Relaxed structures from a DFT study of Si on As's site at the perfect screw dislocation in GaAs (F-43m)

They can include metastable forms and reference structures, such as a clean host or a free molecule. Learned potentials proposed many of the starting structures, and made any amorphous part.

The defect in the dipole's cell (As287Ga288Si, charge +1), relaxed in r2SCAN:
576
Lattice="21.2493 -19.6576 2.0034 20.655 19.6576 -2.0062 0 0 16.0337" pbc="T T T"
Ga 30.108 10.237 -0.981
As 27.778 9.467 -0.758
Ga 13.838 6.886 -0.672
As 13.843 9.34 -0.742
As 25.459 6.199 -0.565
Ga 16.154 10.18 -0.595
Ga 23.121 10.266 -0.57
As 16.152 12.635 -0.561
Ga 25.43 13.559 -0.598
As 18.508 6.125 -0.502
Ga 20.815 6.97 -0.488
As 20.808 9.424 -0.53
As 23.114 12.721 -0.51
Ga 18.461 13.477 -0.474
Ga 18.535 3.674 -0.357
As 18.437 15.931 -0.329
Ga 20.738 16.785 -0.299
Ga 16.428 0.38 -0.041
Ga 40.727 0.401 0.024
As 20.663 19.233 -0.035
Ga 5.791 0.481 0.11
As 25.716 -3.648 0.404
Ga 14.124 -2.955 0.383
As 5.689 2.92 0.384
Ga 35.988 3.62 0.413
Ga 28.041 -2.827 0.481
As 33.679 2.744 0.565
Ga 8.005 3.692 0.622
As 11.855 -3.882 0.692
As 8.01 6.158 0.737
As 30.402 -6.946 0.848
Ga 11.814 -6.297 0.769
Ga 31.296 6.951 0.885
As 10.336 9.397 0.988
As 31.291 9.407 0.971
As 9.462 -6.968 1.114
Ga 10.33 6.935 1.067
Ga 32.708 -6.138 1.2
As 28.953 6.22 1.204
Ga 12.666 10.171 1.212
As 32.681 -3.65 1.275
As 12.727 2.782 1.333
Ga 28.886 3.787 1.255
Ga 26.613 10.284 1.286
As 15.017 6.088 1.377
Ga 24.291 7.007 1.45
As 17.323 9.379 1.426
As 24.293 9.46 1.419
As 26.617 12.743 1.359
Ga 14.979 13.454 1.426
Ga 7.043 -2.768 1.524
Ga 15.029 3.632 1.524
As 21.984 6.161 1.526
Ga 17.329 6.924 1.478
Ga 19.634 10.22 1.475
As 19.625 12.674 1.523
Ga 21.934 13.517 1.519
As 4.742 -3.64 1.58
Ga 35.012 -2.91 1.581
As 26.611 2.946 1.583
As 10.714 -0.57 1.661
As 19.706 2.852 1.684
Ga 22.002 3.709 1.667
As 21.901 15.968 1.675
As 34.844 -0.458 1.873
Ga 12.947 0.368 1.921
Ga 26.621 0.521 1.933
As 17.503 -0.454 2.028
As 24.375 -0.393 2.005
Ga 2.286 0.438 2
Ga 19.792 0.405 1.977
Ga 37.189 0.375 1.995
As 6.961 -0.334 2.093
As 20.008 -16.806 2.286
Ga 22.312 -15.954 2.304
As 22.206 -3.687 2.3
Ga 17.571 -2.905 2.279
Ga 24.511 -2.842 2.343
As 22.286 -13.5 2.443
As 19.927 -6.985 2.445
As 15.271 -3.753 2.405
As 37.166 2.818 2.372
Ga 4.536 3.728 2.406
Ga 17.633 -12.737 2.484
Ga 24.597 -12.665 2.519
As 17.624 -10.281 2.539
Ga 19.938 -9.442 2.492
Ga 15.281 -6.206 2.538
Ga 22.237 -6.144 2.453
As 15.315 -13.576 2.577
As 24.594 -10.206 2.551
As 26.909 -6.909 2.618
As 29.25 -3.63 2.647
Ga 10.613 -2.915 2.611
Ga 26.907 -9.368 2.686
As 9.177 3.01 2.724
Ga 32.539 3.63 2.693
Ga 12.968 -9.478 2.751
As 12.97 -7.029 2.769
Ga 29.241 -6.115 2.8
As 32.476 6.093 2.819
Ga 30.113 10.246 3.029
Ga 9.078 0.605 3.068
As 11.523 6.105 3.14
As 33.919 -7.033 3.195
Ga 8.29 -6.1 3.183
As 30.15 3.005 3.198
Ga 11.525 3.638 3.233
Ga 13.841 6.914 3.338
Ga 27.776 7.005 3.256
As 13.833 9.375 3.267
As 27.785 9.459 3.257
As 8.316 -3.631 3.359
Ga 31.551 -2.962 3.364
Ga 16.151 10.19 3.411
Ga 23.116 10.258 3.439
As 16.144 12.647 3.442
Ga 25.426 13.55 3.403
As 18.5 6.113 3.506
As 25.459 6.201 3.451
Ga 20.809 6.962 3.522
As 20.805 9.416 3.478
As 23.112 12.712 3.496
Ga 18.455 13.486 3.533
As 36.216 -3.746 3.557
Ga 3.546 -2.834 3.643
As 16.217 2.808 3.588
Ga 25.452 3.757 3.597
Ga 38.52 -2.901 3.69
As 23.166 2.891 3.694
Ga 18.524 3.659 3.653
As 18.428 15.941 3.678
Ga 20.73 16.793 3.711
As 38.447 -0.449 3.932
Ga 29.845 0.741 3.866
As 3.39 -0.395 3.985
As 20.957 -0.425 4.003
As 27.759 -0.393 4.003
Ga 16.265 0.37 3.972
Ga 23.228 0.443 3.976
Ga 40.745 0.403 3.992
As 20.64 19.241 3.982
As 13.938 -0.485 4.072
Ga 5.657 0.437 4.073
Ga 33.919 0.4 4.053
As 23.482 -16.772 4.284
Ga 18.828 -15.998 4.32
As 18.738 -3.728 4.298
Ga 21.036 -2.875 4.273
Ga 18.762 -6.182 4.443
As 25.682 -3.654 4.422
Ga 14.079 -2.928 4.39
As 5.711 2.905 4.394
Ga 36.002 3.641 4.443
As 18.802 -13.542 4.468
As 25.762 -13.476 4.529
Ga 21.115 -12.7 4.455
As 21.105 -10.243 4.499
Ga 23.419 -9.407 4.539
As 16.453 -7.023 4.527
As 23.407 -6.948 4.484
Ga 28.002 -2.858 4.539
As 31.715 -0.617 4.489
Ga 14.152 -12.764 4.629
Ga 16.459 -9.477 4.56
Ga 25.721 -6.118 4.581
As 33.689 2.8 4.631
Ga 28.076 -12.66 4.703
As 14.145 -10.314 4.705
As 28.076 -10.207 4.713
As 11.746 -3.665 4.678
Ga 7.999 3.829 4.682
Ga 11.76 -6.149 4.769
As 7.988 6.251 4.761
Ga 30.403 -9.435 4.943
As 30.413 -6.977 4.865
Ga 31.293 6.936 4.893
As 10.34 9.406 5.001
As 31.288 9.395 4.974
As 9.452 -6.95 5.13
Ga 10.334 6.948 5.075
Ga 32.768 -6.313 5.199
As 28.962 6.169 5.221
As 32.812 -3.89 5.288
Ga 12.668 10.172 5.253
Ga 26.602 10.287 5.288
As 12.721 2.732 5.371
Ga 28.926 3.719 5.355
As 15.011 6.07 5.38
As 17.321 9.376 5.428
As 24.287 9.457 5.429
As 26.601 12.739 5.368
Ga 14.986 13.441 5.449
Ga 7.062 -2.811 5.498
Ga 15.027 3.606 5.539
As 21.98 6.16 5.535
Ga 17.324 6.917 5.485
Ga 24.285 7.005 5.465
Ga 19.633 10.22 5.48
As 19.628 12.676 5.526
Ga 21.939 13.522 5.523
As 4.747 -3.656 5.58
Ga 35.087 -2.954 5.586
As 26.619 2.919 5.602
Ga 9.043 0.552 5.673
As 19.703 2.851 5.692
Ga 21.999 3.708 5.68
As 21.912 15.977 5.676
As 35.147 -0.501 5.926
As 17.499 -0.462 5.976
As 6.834 -0.392 6.023
As 24.365 -0.397 6.025
Ga 2.281 0.439 6.042
Ga 19.779 0.403 5.956
Ga 37.393 0.38 6.009
Ga 26.627 0.485 5.983
Ga 12.852 0.327 6.135
As 20.007 -16.808 6.288
Ga 22.311 -15.961 6.306
As 22.197 -3.691 6.317
Ga 17.561 -2.91 6.274
As 22.287 -13.507 6.448
As 15.262 -3.763 6.385
Ga 24.497 -2.841 6.371
As 37.201 2.813 6.379
Ga 4.533 3.726 6.387
Ga 17.636 -12.731 6.497
Ga 24.598 -12.669 6.528
Ga 19.937 -9.44 6.504
As 19.924 -6.985 6.459
Ga 15.278 -6.216 6.533
Ga 22.234 -6.146 6.467
As 15.319 -13.563 6.602
As 17.624 -10.277 6.553
As 24.588 -10.214 6.559
As 26.897 -6.941 6.623
As 29.232 -3.684 6.647
Ga 12.963 -9.484 6.726
Ga 26.906 -9.4 6.69
As 12.96 -7.03 6.716
As 9.171 2.865 6.656
Ga 29.221 -6.147 6.805
Ga 10.611 -3.017 6.824
Ga 32.436 3.644 6.771
As 32.463 6.105 6.84
As 31.687 -0.647 7.021
Ga 30.107 10.234 7.035
As 10.698 -0.593 7.084
As 11.508 6.097 7.143
Ga 8.268 -6.108 7.203
Ga 31.582 -3.077 7.203
Ga 11.48 3.635 7.208
Ga 27.764 7.02 7.244
As 27.776 9.465 7.25
As 33.919 -7.032 7.268
As 30.125 2.847 7.299
Ga 13.839 6.883 7.343
As 13.844 9.335 7.273
As 8.273 -3.653 7.398
Ga 16.155 10.176 7.421
Ga 23.117 10.269 7.447
Ga 25.428 13.563 7.415
As 18.506 6.125 7.515
As 25.458 6.188 7.455
Ga 20.813 6.971 7.531
As 20.806 9.425 7.487
As 16.155 12.631 7.455
As 23.112 12.723 7.507
Ga 18.463 13.476 7.542
As 36.225 -3.763 7.597
Ga 3.561 -2.824 7.644
As 16.238 2.815 7.605
Ga 25.465 3.738 7.619
Ga 38.524 -2.909 7.713
As 23.165 2.889 7.704
Ga 18.533 3.673 7.662
As 18.443 15.929 7.688
Ga 20.742 16.785 7.717
Ga 33.85 0.329 7.875
As 38.47 -0.461 8.004
As 3.487 -0.381 7.998
As 20.914 -0.422 8.012
As 27.778 -0.4 8.002
Ga 16.428 0.38 7.976
Ga 23.196 0.442 7.985
Ga 40.748 0.403 8.031
As 20.667 19.234 7.981
As 14.188 -0.506 8.059
Ga 5.791 0.481 8.126
As 23.476 -16.769 8.295
Ga 18.845 -15.987 8.33
As 18.718 -3.723 8.305
Ga 21.017 -2.872 8.281
Ga 29.988 0.547 8.348
As 25.692 -3.667 8.425
Ga 14.124 -2.956 8.4
As 5.689 2.92 8.401
Ga 35.99 3.613 8.437
As 18.811 -13.536 8.475
As 25.765 -13.476 8.541
Ga 21.122 -12.698 8.461
As 21.108 -10.244 8.506
Ga 23.421 -9.408 8.549
As 16.439 -7.016 8.538
As 23.408 -6.953 8.493
Ga 18.75 -6.178 8.452
Ga 28.002 -2.825 8.529
Ga 14.137 -12.745 8.646
Ga 16.449 -9.472 8.571
Ga 25.722 -6.123 8.587
As 33.679 2.736 8.605
Ga 8.004 3.69 8.639
Ga 28.072 -12.64 8.748
As 14.126 -10.284 8.714
As 28.077 -10.19 8.739
As 11.855 -3.884 8.708
Ga 11.813 -6.298 8.785
As 8.009 6.156 8.755
As 30.409 -6.962 8.874
Ga 31.288 6.962 8.907
Ga 30.41 -9.427 8.959
As 10.337 9.391 9.009
As 31.293 9.416 8.989
As 9.461 -6.97 9.129
Ga 10.329 6.931 9.086
Ga 32.725 -6.183 9.226
As 28.943 6.248 9.215
Ga 12.67 10.156 9.233
As 32.723 -3.707 9.325
Ga 28.949 3.824 9.283
Ga 26.609 10.293 9.293
As 12.726 2.782 9.351
As 15.016 6.089 9.395
As 17.322 9.38 9.444
As 24.292 9.463 9.433
As 26.615 12.749 9.37
Ga 14.984 13.442 9.447
Ga 7.041 -2.767 9.541
Ga 15.028 3.632 9.542
As 21.983 6.162 9.543
Ga 17.328 6.924 9.496
Ga 24.29 7.01 9.465
Ga 19.633 10.221 9.493
As 19.623 12.675 9.543
Ga 21.932 13.519 9.537
As 4.739 -3.637 9.596
Ga 35.052 -2.941 9.597
As 26.662 2.906 9.599
As 10.714 -0.569 9.676
As 19.704 2.852 9.704
Ga 22 3.709 9.687
As 21.898 15.97 9.695
As 34.945 -0.493 9.908
Ga 12.948 0.368 9.938
As 24.348 -0.397 10.023
Ga 2.288 0.438 10.017
Ga 19.785 0.407 10.005
Ga 26.617 0.441 9.957
Ga 37.257 0.374 10.01
As 17.498 -0.454 10.051
As 6.959 -0.333 10.11
As 20.014 -16.805 10.301
Ga 22.316 -15.952 10.32
As 22.194 -3.694 10.316
Ga 17.57 -2.904 10.299
As 15.27 -3.752 10.423
Ga 24.492 -2.84 10.362
As 37.181 2.815 10.389
Ga 4.536 3.728 10.423
As 22.287 -13.499 10.459
Ga 17.632 -12.741 10.503
Ga 24.598 -12.665 10.536
Ga 19.935 -9.445 10.509
As 19.922 -6.989 10.462
Ga 22.231 -6.148 10.47
As 15.315 -13.582 10.599
As 17.621 -10.284 10.556
As 24.594 -10.206 10.568
As 26.912 -6.91 10.633
Ga 15.281 -6.205 10.556
As 29.275 -3.628 10.647
Ga 10.614 -2.914 10.627
Ga 26.907 -9.368 10.704
As 9.176 3.01 10.741
Ga 32.488 3.653 10.739
Ga 12.969 -9.474 10.769
As 12.97 -7.026 10.786
Ga 29.241 -6.103 10.814
As 32.484 6.114 10.835
Ga 30.065 0.603 10.919
Ga 30.113 10.259 11.043
Ga 9.077 0.605 11.085
As 33.927 -7.054 11.224
Ga 8.29 -6.097 11.197
As 30.138 3.017 11.237
As 11.523 6.104 11.159
Ga 11.524 3.637 11.251
Ga 27.765 7.044 11.254
As 13.832 9.373 11.291
As 27.779 9.488 11.267
As 8.316 -3.628 11.374
Ga 31.594 -2.935 11.369
Ga 13.84 6.913 11.358
Ga 16.15 10.19 11.432
Ga 25.426 13.549 11.42
As 18.5 6.115 11.524
As 25.462 6.2 11.458
Ga 20.809 6.963 11.538
As 20.805 9.417 11.495
Ga 23.117 10.26 11.455
As 16.143 12.646 11.469
As 23.112 12.713 11.513
As 36.227 -3.763 11.587
As 16.215 2.81 11.606
Ga 25.472 3.747 11.572
Ga 18.453 13.485 11.554
Ga 38.526 -2.908 11.71
Ga 3.545 -2.834 11.662
As 23.177 2.894 11.707
Ga 18.522 3.661 11.671
As 18.423 15.94 11.705
Ga 20.725 16.792 11.734
As 27.943 -0.328 11.939
As 38.467 -0.456 11.962
As 3.387 -0.395 12.006
As 20.964 -0.421 12.029
Ga 16.263 0.373 11.993
Ga 23.237 0.447 11.997
Ga 33.952 0.352 12.038
Ga 40.757 0.402 12.015
As 20.636 19.24 12.011
As 13.937 -0.483 12.091
Ga 5.655 0.438 12.091
As 23.483 -16.772 12.301
Ga 18.837 -15.996 12.336
As 18.74 -3.725 12.317
Ga 21.038 -2.871 12.291
As 31.73 -0.592 12.262
As 25.698 -3.641 12.419
Ga 14.08 -2.926 12.408
As 5.711 2.905 12.411
As 18.806 -13.54 12.485
As 25.762 -13.476 12.547
Ga 21.119 -12.697 12.472
As 21.107 -10.24 12.515
As 16.456 -7.019 12.545
As 23.412 -6.943 12.498
Ga 18.765 -6.179 12.461
Ga 28.002 -2.777 12.49
Ga 36.006 3.639 12.457
Ga 14.155 -12.754 12.648
Ga 16.463 -9.472 12.578
Ga 23.421 -9.402 12.555
Ga 25.726 -6.103 12.59
As 33.705 2.777 12.619
Ga 28.076 -12.66 12.72
As 14.15 -10.304 12.722
As 28.076 -10.207 12.729
As 11.746 -3.66 12.694
Ga 7.998 3.83 12.699
Ga 11.762 -6.143 12.785
As 7.988 6.252 12.778
As 30.411 -6.974 12.878
Ga 31.294 6.963 12.897
Ga 30.401 -9.43 12.959
As 10.338 9.411 13.017
As 31.293 9.417 12.989
As 9.453 -6.939 13.146
Ga 10.333 6.952 13.092
Ga 32.765 -6.311 13.216
As 28.952 6.237 13.216
As 32.804 -3.904 13.303
Ga 28.918 3.805 13.263
Ga 12.664 10.181 13.276
Ga 26.603 10.29 13.309
As 12.72 2.732 13.389
As 15.012 6.071 13.4
As 17.322 9.376 13.448
As 24.289 9.457 13.443
As 26.602 12.74 13.387
Ga 7.062 -2.811 13.515
Ga 17.324 6.918 13.503
Ga 24.289 7.005 13.469
Ga 19.635 10.22 13.498
As 19.629 12.676 13.545
Ga 14.977 13.45 13.471
Ga 21.94 13.521 13.542
As 4.748 -3.656 13.598
Ga 35.069 -2.96 13.599
As 26.639 2.944 13.593
Ga 15.026 3.608 13.558
As 21.982 6.162 13.55
Ga 9.042 0.553 13.691
As 19.705 2.853 13.707
Ga 22.001 3.71 13.685
As 21.912 15.976 13.695
Ga 26.723 0.502 13.891
As 17.504 -0.459 13.996
As 35.139 -0.512 13.955
As 6.834 -0.391 14.041
As 24.439 -0.381 14.022
Ga 19.785 0.405 13.976
Ga 37.38 0.369 14.03
Ga 2.278 0.438 14.065
Ga 12.85 0.328 14.153
As 20.011 -16.808 14.306
Ga 22.313 -15.96 14.324
As 22.217 -3.679 14.331
Ga 17.565 -2.906 14.292
As 15.266 -3.758 14.403
Ga 24.523 -2.829 14.371
As 37.2 2.809 14.393
Ga 4.532 3.727 14.405
As 22.288 -13.506 14.466
Ga 17.64 -12.728 14.514
Ga 24.599 -12.667 14.545
Ga 19.943 -9.435 14.521
As 19.932 -6.978 14.476
Ga 15.282 -6.21 14.55
Ga 22.244 -6.137 14.481
As 15.325 -13.562 14.616
As 17.629 -10.272 14.57
As 24.588 -10.212 14.575
As 26.897 -6.937 14.632
As 29.229 -3.669 14.61
Ga 12.968 -9.471 14.74
Ga 26.905 -9.395 14.705
As 12.964 -7.02 14.732
Si 31.703 -0.624 14.711
As 9.171 2.866 14.673
Ga 32.498 3.669 14.732
Ga 29.214 -6.124 14.807
Ga 10.612 -3.016 14.842
As 32.47 6.125 14.839
As 10.697 -0.591 15.102
Ga 8.269 -6.106 15.221
Ga 31.553 -2.956 15.153
As 30.111 3.026 15.238
Ga 11.479 3.637 15.225
As 11.508 6.099 15.16
As 33.911 -7.024 15.291
Ga 29.852 0.647 15.328
Ga 27.77 7.023 15.264
As 8.274 -3.651 15.416
As 36.204 -3.754 15.623
As 16.24 2.815 15.621
Ga 25.453 3.753 15.589
Ga 38.505 -2.908 15.736
Ga 3.562 -2.826 15.663
As 23.166 2.892 15.712
Ga 33.687 0.322 15.836
As 38.443 -0.46 16.036
As 3.488 -0.383 16.018
As 20.945 -0.417 16.023
Ga 23.239 0.444 15.98
As 14.188 -0.505 16.076
As 27.815 -0.37 16.053
As 23.475 -16.769 16.314
Ga 18.843 -15.988 16.347
As 18.729 -3.717 16.321
Ga 21.031 -2.866 16.294
As 18.813 -13.536 16.492
Ga 21.123 -12.695 16.478
As 21.112 -10.239 16.523
As 23.417 -6.943 16.509
Ga 18.757 -6.173 16.468
As 25.765 -13.475 16.558
Ga 16.455 -9.465 16.587
Ga 23.425 -9.401 16.565
As 16.445 -7.01 16.554
Ga 25.733 -6.111 16.598
Ga 14.146 -12.733 16.655
As 14.131 -10.274 16.728
Ga 28.072 -12.636 16.764
As 28.077 -10.185 16.754
Ga 30.408 -9.414 16.972
